Computed values

indium manganite in P63/mmc by r²SCAN => average on-site plus induced spin moment μs per Mn 3.81 μB
Sc4TiPd5 intermetallic in P4/mmm by r²SCAN => average on-site plus induced spin moment μs per Ti 0.87 μB
titanium niobium oxide (TiNbO4) in P-1 by r2SCAN+U => average on-site plus induced spin moment μs per Ti 1 μB
NiKAsF6 in P3 by r2SCAN+U => average on-site plus induced spin moment μs per Ni 2 μB
manganese gallium chloride (MnGaCl5) in C2/c by r2SCAN+U+rVV10 => average on-site plus induced spin moment μs per Mn 5 μB
potassium barium ruthenium oxide (KBa3RuO6) in R-3c by r²SCAN => average on-site plus induced spin moment μs per Ru 3 μB
LiTl2VCl6 in C2/m by r2SCAN+U+rVV10 => average on-site plus induced spin moment μs per V 2 μB
barium manganese iodide (Ba2MnI6) in P21/c by r2SCAN+U+rVV10 => average on-site plus induced spin moment μs per Mn 5 μB
strontium yttrium rhodium oxide (SrY2RhO6) in P21/c by r²SCAN => average on-site plus induced spin moment μs per Rh 1 μB
FeInAs2O8 in I-4m2 by r2SCAN+U => average on-site plus induced spin moment μs per Fe 5 μB
barium vanadium oxide (BaV2O5) in Pmmn by r2SCAN+U => average on-site plus induced spin moment μs per V 1 μB
FeTiWO6 in P42nm by r2SCAN+U => average on-site plus induced spin moment μs per Fe 4 μB
CrO5As in P21/c by r2SCAN+U+rVV10 => average on-site plus induced spin moment μs per Cr 1 μB
copper cobalt germanium sulfide in I-42m by r²SCAN => average on-site plus induced spin moment μs per Co 2.92 μB
chromium vanadium sulfide (Cr2VS4) in Cm by r²SCAN => average on-site plus induced spin moment μs per V 2.3 μB
Ho2CuB4O10 in P21/c by r2SCAN+U => average on-site plus induced spin moment μs per Cu 1 μB
Eu2SrAsCl3 in P4/mmm by r2SCAN+U => average on-site plus induced spin moment μs per Eu 6.97 μB
BiCoPaO5 in C2/c by r2SCAN+U => average on-site plus induced spin moment μs per Co 3 μB
Ru2Ba5O9Cl2 in P63/mmc by r²SCAN => average on-site plus induced spin moment μs per Ru 2.9 μB
strontium iron tantalum oxide (Sr2FeTaO6) in P21/c by r2SCAN+U => average on-site plus induced spin moment μs per Fe 5 μB
Li2Ti2(PO4)3 in Pbcn by r2SCAN+U => average on-site plus induced spin moment μs per Ti 0.50 μB
FrNiFeF6 in Imma by r2SCAN+U => average on-site plus induced spin moment μs per Ni 2 μB, average on-site plus induced spin moment μs per Fe 5 μB
barium copper rhodium oxide (BaCu3Rh4O12) in Im-3 by r²SCAN => average on-site plus induced spin moment μs per Cu 0.55 μB, average on-site plus induced spin moment μs per Rh 0.70 μB
cesium bismuth manganese selenide (CsBiMnSe3) in Cmcm by r²SCAN => average on-site plus induced spin moment μs per Mn 4.93 μB
Mn2P2S7 in C2 by r²SCAN => average on-site plus induced spin moment μs per Mn 4.94 μB
nickel chromium selenide (NiCr2Se4) in C2/m by r²SCAN => average on-site plus induced spin moment μs per Ni 1.62 μB, average on-site plus induced spin moment μs per Cr 2.86 μB
Zr2TiZn2 in Cmmm by r²SCAN => average on-site plus induced spin moment μs per Ti 1.97 μB
cesium cobalt chloride (Cs4CoCl6) in Cc by r2SCAN+U+rVV10 => average on-site plus induced spin moment μs per Co 3 μB
FeMg3Si2O8 in P21/c by r2SCAN+U => average on-site plus induced spin moment μs per Fe 4 μB
SrLaFeO4 in I4mm by r²SCAN => average on-site plus induced spin moment μs per Fe 4.72 μB
Ag3Ni2O4 in P63/mmc by r²SCAN => average on-site plus induced spin moment μs per Ni 1.08 μB
BiScRuO6 in P-31c by r²SCAN => average on-site plus induced spin moment μs per Ru 2.14 μB